DFT results

* MgO, substitutional Ti on the Mg site (Ti_{Mg}), charge +1, spin 1/2, about D4h symmetry, nucleus: Ti with 6 O at 2.01 to 2.09 Å, part of the defect and with the most spin: HSE spin-up minus spin-down electron count in the atom's Voronoi cell 0.889 electrons, net s-electron spin within the atom's projector augmented-wave sphere 0.006 electrons, p-orbital spin population in the atom's PAW sphere 0.007 electrons, d-projected spin magnetization within the atom's PAW sphere 0.862 electrons
* C in No. 227, substitutional Ni (Ni_{C}), charge -1, spin 3/2, about Td symmetry, nucleus: C with 3 C at 1.50 Å and 1 Ni at 1.77 Å, 1.77 Å from the atom with the most spin, mean of 4 alike: r²SCAN on HSE06 geometries spin-up minus spin-down electron count in the atom's Voronoi cell 0.257 electrons
* alpha-Al2O3 in R-3c, F on O's site next to N on O's site, charge +1, spin 1/2, about C1 symmetry, nucleus: F with 3 Al at 1.89 to 2.16 Å, part of the defect, 2.66 Å from the atom with the most spin: HSE spin-up minus spin-down electron count in the atom's Voronoi cell -0.001 electrons
* 3C-SiC, substitutional P on the Si site next to substitutional B on the C site (P_{Si}–B_{C}), 3C polytype, charge +1, spin 1/2, about Cs symmetry, nucleus: C with 4 Si at 1.87 to 1.89 Å, 3.15 Å from the atom with the most spin, mean of 2 alike: r²SCAN on HSE06 geometries (remark: probably depends on the cell's size) spin-up minus spin-down electron count in the atom's Voronoi cell 0.022 electrons
* A-type La2O3, substitutional Ge on the La site next to substitutional F on the O site (Ge_{La}–F_{O}), charge +1, spin 1/2, on the O site with 6 La at a mean 2.73 Å, about Cs symmetry, nucleus: La with 7 O at 2.34 to 2.70 Å, 3.48 Å from the atom with the most spin: r²SCAN on HSE06 geometries (remark: this charge is never the stable one) spin-up minus spin-down electron count in the atom's Voronoi cell 0.005 electrons
* β-Si3N4, substitutional Os on the Si site (Os_{Si}), charge +1, spin 1/2, about Cs symmetry, nucleus: Si with 4 N at 1.71 to 1.73 Å, 3.02 Å from the atom with the most spin, mean of 2 alike: r²SCAN on HSE06 geometries spin-up minus spin-down electron count in the atom's Voronoi cell 0.005 electrons
* Si, substitutional Sb next to substitutional Au (Sb_{Si}–Au_{Si}), charge -1, spin 1/2, about Cs symmetry, nucleus: Si with 4 Si at 2.36 to 2.37 Å, 5.89 Å from the atom with the most spin, mean of 2 alike: DD-PBE0 on HSE06 geometries spin-up minus spin-down electron count in the atom's Voronoi cell 0.035 electrons
* HfO2 in Pca21, La on Hf's site next to Ta on Hf's site, charge -1, spin 1/2, about C1 symmetry, nucleus: La with 8 O at 2.21 to 2.89 Å, part of the defect, 3.57 Å from the atom with the most spin: DD-PBE0 on HSE06 geometries (remark: the electron may be partly the host's own) spin-up minus spin-down electron count in the atom's Voronoi cell 0.015 electrons
* HfSiO4 in No. 141, substitutional Ti on the Hf site next to substitutional P on the Si site (Ti_{Hf}–P_{Si}), charge -3, spin 1, about C1 symmetry, nucleus: P with 3 O at 1.56 to 1.60 Å and 1 Si at 2.33 Å, part of the defect, 2.88 Å from the atom with the most spin: HSE spin-up minus spin-down electron count in the atom's Voronoi cell 0.011 electrons, p-orbital spin population in the atom's PAW sphere 0.001 electrons, d-projected spin magnetization within the atom's PAW sphere 0.003 electrons
* wurtzite ZnO in P63mc, Cu on Zn's site next to Na on Zn's site, charge 0, spin 1, about Cs symmetry, nucleus: Cu with 4 O at 1.84 to 1.93 Å, part of the defect and with the most spin: DD-PBE0 on HSE06 geometries spin-up minus spin-down electron count in the atom's Voronoi cell 0.989 electrons
* wurtzite GaN in P63mc, Mn on Ga's site next to Zn on Ga's site, charge 0, spin 3/2, about Cs symmetry, nucleus: Mn with 4 N at 1.81 to 1.94 Å, part of the defect and with the most spin: DD-PBE0 on HSE06 geometries spin-up minus spin-down electron count in the atom's Voronoi cell 2.990 electrons
* rutile GeO2 in P42/mnm, Mn on Ge's site, charge 0, spin 3/2, about D2h symmetry, nucleus: Mn with 6 O at 1.88 to 1.91 Å, part of the defect and with the most spin: HSE spin-up minus spin-down electron count in the atom's Voronoi cell 2.928 electrons, net s-electron spin within the atom's projector augmented-wave sphere 0.016 electrons, p-orbital spin population in the atom's PAW sphere 0.030 electrons, d-projected spin magnetization within the atom's PAW sphere 2.895 electrons
* ordered Hf0.5Zr0.5O2 in No. 7, interstitial H atom next to substitutional La on the Hf site (H_{i}–La_{Hf}), polar orthorhombic phase, Hf and Zr in alternate (001) planes, charge -1, spin 1/2, about C1 symmetry, nucleus: Zr with 7 O at 2.07 to 2.30 Å, with the most spin: r²SCAN on HSE06 geometries (remark: this charge is never the stable one) spin-up minus spin-down electron count in the atom's Voronoi cell 0.292 electrons
* α-quartz SiO2 in No. 154, substitutional Os on the Si site (Os_{Si}), charge +2, spin 1, about C2 symmetry, nucleus: Os with 4 O at 1.77 to 1.78 Å, part of the defect and with the most spin: DD-PBE0 on HSE06 geometries (remark: the ground state is unsure) spin-up minus spin-down electron count in the atom's Voronoi cell 1.157 electrons
* rutile SnO2 in No. 136, vacancy on the Sn sublattice next to substitutional Nb on the Sn site (V_{Sn}–Nb_{Sn}), charge -2, spin 1/2, about C1 symmetry, nucleus: Sn with 6 O at 2.04 to 2.08 Å, 3.98 Å from the atom with the most spin: DD-PBE0 on HSE06 geometries spin-up minus spin-down electron count in the atom's Voronoi cell 0.000 electrons
* AlN, substitutional Si on the Al site next to substitutional Ge on the Al site (Si_{Al}–Ge_{Al}), charge +1, spin 1/2, about Cs symmetry, nucleus: Si with 4 N at 1.72 to 1.80 Å, part of the defect, 3.22 Å from the atom with the most spin: HSE (remark: this charge is never the stable one) spin-up minus spin-down electron count in the atom's Voronoi cell 0.024 electrons, p-orbital spin population in the atom's PAW sphere 0.006 electrons, d-projected spin magnetization within the atom's PAW sphere 0.006 electrons
* Ge, In–vacancy pair (V_{Ge}–In_{Ge}), at the measured lattice, charge -2, spin 1/2, about C2h symmetry, nucleus: Ge with 3 Ge at 2.46 to 2.49 Å and 1 In at 2.83 Å, 3.74 Å from the atom with the most spin, mean of 2 alike: HSE (remark: probably depends on the cell's size; sensitive to the k-mesh) spin-up minus spin-down electron count in the atom's Voronoi cell -0.002 electrons, net s-electron spin within the atom's projector augmented-wave sphere -0.002 electrons
* ZrSiO4 in No. 141, vacancy on the O sublattice next to substitutional N on the O site (V_{O}–N_{O}), charge 0, spin 1/2, about Cs symmetry, nucleus: Si with 2 O at 1.63 Å and 1 N at 1.64 Å, with the most spin: DD-PBE0 on HSE06 geometries (remark: this charge is never the stable one) spin-up minus spin-down electron count in the atom's Voronoi cell 0.452 electrons
* GaAs, vacancy on the Ga sublattice next to substitutional B on the Ga site (V_{Ga}–B_{Ga}), charge -1, spin 1, about Cs symmetry, nucleus: Ga with 4 As at 2.44 to 2.50 Å, 4.32 Å from the atom with the most spin, mean of 2 alike: PBEsol on HSE06 geometries spin-up minus spin-down electron count in the atom's Voronoi cell 0.011 electrons
* monoclinic ZrO2 in P21/c, Cl on O's site next to Hf on Zr's site, charge 0, spin 1/2, on the O site with 3 Zr at a mean 2.09 Å, about C1 symmetry, nucleus: Hf with 6 O at 2.03 to 2.34 Å and 1 Cl at 2.42 Å, part of the defect, 4.63 Å from the atom with the most spin: HSE spin-up minus spin-down electron count in the atom's Voronoi cell 0.001 electrons
* InGaZnO4 in P2/m, Li on Zn's site next to W on In's site, Ga and Zn ordered in rows, charge +1, spin 1/2, on the In site with 6 O at a mean 2.19 Å, about C1 symmetry, nucleus: W with 6 O at 1.85 to 2.08 Å, part of the defect and with the most spin: HSE (remark: sensitive to the k-mesh) spin-up minus spin-down electron count in the atom's Voronoi cell 0.769 electrons, net s-electron spin within the atom's projector augmented-wave sphere 0.069 electrons, p-orbital spin population in the atom's PAW sphere 0.002 electrons, d-projected spin magnetization within the atom's PAW sphere 0.740 electrons, f-orbital spin population in the atom's PAW sphere 0.001 electrons
* zinc blende Si0.5Ge0.5 in No. 216, substitutional Au on the Si site (Au_{Si}), an ordered alloy, charge +1, spin 1, about C1 symmetry, nucleus: Ge with 3 Si at 2.39 to 2.40 Å and 1 Au at 2.50 Å, 2.5 Å from the atom with the most spin: PBEsol on HSE06 geometries (remark: the ground state is unsure) spin-up minus spin-down electron count in the atom's Voronoi cell 0.192 electrons
* InP, P on the In site next to P on the In site (P_{In}–P_{In}), charge +1, spin 1/2, about C1 symmetry, nucleus: In with 4 P at 2.54 to 2.61 Å, 6.35 Å from the atom with the most spin: r²SCAN on HSE06 geometries (remark: this charge is never the stable one) spin-up minus spin-down electron count in the atom's Voronoi cell 0.015 electrons
* zinc-blende GaP in F-43m, Cr on Ga's site, charge 0, spin 3/2, about C3v symmetry, nucleus: Ga with 4 P at 2.36 to 2.38 Å, 3.83 Å from the atom with the most spin, mean of 6 alike: HSE spin-up minus spin-down electron count in the atom's Voronoi cell 0.005 electrons, net s-electron spin within the atom's projector augmented-wave sphere 0.004 electrons, p-orbital spin population in the atom's PAW sphere 0.005 electrons, d-projected spin magnetization within the atom's PAW sphere -0.003 electrons
* beta-Ga2O3 in No. 12, substitutional S on the O site next to substitutional Li on the Ga site (S_{O}–Li_{Ga}), charge +1, spin 1/2, on the Ga site with 4 O at a mean 1.84 Å and the O site with 3 Ga at a mean 1.91 Å, about C1 symmetry, nucleus: Ga with 5 O at 1.93 to 2.07 Å and 1 S at 2.38 Å, 2.38 Å from the atom with the most spin: HSE (remark: this charge is never the stable one) spin-up minus spin-down electron count in the atom's Voronoi cell -0.003 electrons, net s-electron spin within the atom's projector augmented-wave sphere -0.003 electrons, p-orbital spin population in the atom's PAW sphere -0.004 electrons